barium zinc tungstate [Fm-3m] | r²SCAN shifted to the HSE06 gap | refractive index at long wavelengths 2.13 | electronic permittivity 4.56 | refractive index at 589 nm 2.19 | Abbe number 28 | onset of direct absorption at 1 per μm 4.76 eV | computed onset above band gap 0.25 eV
C16H12AgClN2O4S [P-1] | r²SCAN+rVV10 | elastic constant (C45) 0.0 GPa | elastic constant (C46) 0.9 GPa | elastic constant (C56) -0.3 GPa
Hf3Ni2Pt2As4 [Pm] | r²SCAN | mean Bader basin volume (Hf) 13.3 Å³ | mean Bader basin volume (Ni) 12.5 Å³ | mean Bader basin volume (Pt) 21.1 Å³ | mean Bader basin volume (As) 19.9 Å³
Zn2Pt3La [P6/mmm] | r²SCAN | states at Fermi level with spin-orbit coupling 0.40 per eV per atom | cohesive energy with spin-orbit coupling 4.61 eV/atom
RuCoBaO5 [P-1] | r²SCAN+U | electron density of states mass 1.5 m_e | effective density of conduction states at 300 K 4.6e+19 per cm³ | distance to the next conduction band of its spin 0.14 eV | distance to the conduction bottom of the other spin 0.29 eV | hole mass 1.7 m_e | hole density of states mass 1.1 m_e
C24H8 [Cmc21] | r²SCAN+rVV10 | electron density of states mass 9.2 m_e | effective density of conduction states at 300 K 7e+20 per cm³ | distance to the next conduction band 0.00 eV | hole mass 4.1 m_e | hole density of states mass 7.5 m_e | effective density of valence states at 300 K 5.2e+20 per cm³
TaTiCuS4 [Imma] | r²SCAN | magnetic moment 0.00 μB/atom
Cu4YGe2 [P42/mnm] | r²SCAN | width of hyperbolic range 0.00 eV | mean interband ε2 from 800 to 2500 nm 39
NiLa5Ge3 [P63/mcm] | r²SCAN | formation energy -0.71 eV/atom
ScTi3Ir4 [P4/mmm] | r²SCAN | mean interband ε2 from 800 to 2500 nm 20
C6H14N4 [C2/c] | r²SCAN+rVV10 | gap slope with pressure 14.8 meV/GPa | computed gap slope with log volume -0.15 eV | hydrostatic bulk modulus 10.2 GPa
ZnAg3Mg2Sc2 [P-4m2] | r²SCAN | mean Bader charge (Sc) 1.51 e | mean Bader charge (Mg) 1.53 e | mean Bader charge (Ag) -1.59 e | mean Bader charge (Zn) -1.33 e
TaP2O7 [Pa-3] | r²SCAN | volume 14.6 Å³/atom
ZrTi2Pd [P4/mmm] | r²SCAN | absorption of a small sphere in water (400 to 700 nm) 15 μm²/μm³ | absorption of a small sphere in water (700 to 1350 nm) 4.0 μm²/μm³
BiZnK [P63/mmc] | r²SCAN+rVV10 | states at the Fermi level per eV per atom of its element (Zn 3d) 0.001 | states at the Fermi level per eV per atom of its element (Bi 6s) 0.002 | states at the Fermi level per eV per atom of its element (Bi 6p) 0.033
Hg4As2O7 [Pnma] | r²SCAN | electron effective mass 0.31 m_e
AgKHF6 [P1] | r²SCAN shifted to the HSE06 gap | refractive index at 589 nm (at 44° from c) 1.76 | refractive index at 589 nm (at 46° from a) 1.81 | refractive index at 589 nm (at 48° from c) 1.89
Tc2NiBa4O12 [R-3m] | r²SCAN+U | electron density of states mass 5.8 m_e | effective density of conduction states at 300 K 3.5e+20 per cm³ | distance to the next conduction band of its spin 0.03 eV | distance to the conduction bottom of the other spin 0.02 eV | hole mass 2.7 m_e | hole density of states mass 6.5 m_e
Al4Ni15Hf [P4/mmm] | r²SCAN | field gradient Vzz (Hf) 1.25 ×10²¹ V/m² | field gradient's asymmetry (Hf) 0.00 | quadrupole coupling size (Hf) 102 MHz | highest NQR line (Hf) 21.8 MHz
PtIrFe2 [I4/mmm] | r²SCAN | states at Fermi level with spin-orbit coupling 0.51 per eV per atom | cohesive energy with spin-orbit coupling 5.44 eV/atom
RhTiLa [P4/nmm] | r²SCAN | colour CIELAB (L*) 77 | colour CIELAB (a*) -4 | colour CIELAB (b*) -1 | colour CIELAB (C*) 5
Ga3Cu2NiZrSc2 [Amm2] | r²SCAN | electrons per atom (filled shells, Sc 3d) 1.9 | band centre from the Fermi level (filled shells, Sc 3d) -1.99 eV | electrons per atom (filled shells, Zr 4d) 3.1 | band centre from the Fermi level (filled shells, Zr 4d) -2.17 eV | electrons per atom (filled shells, Ni 3d) 8.9 | band centre from the Fermi level (filled shells, Ni 3d) -2.07 eV
Ga2ZnMgSr [I-4m2] | r²SCAN | shear modulus 36.3 GPa | Young's modulus 88.1 GPa | Poisson ratio 0.21 | density 4.80 g/cm³ | hydrostatic bulk modulus 51.2 GPa | universal anisotropy index 0.12
CoSeI [Pmmn] | r²SCAN+rVV10 | reflectance (450 nm) 35 % | reflectance (550 nm) 39 % | reflectance (633 nm) 41 % | reflectance (650 nm) 41 %